crystal & space group & functional & elastic Debye temperature [K] \\
\hline
TaIrNi2 & P4/mmm & HSE06 & 410.2 \\
LuNbO4 & I41/amd & GGA-PBEsol & 336.9 \\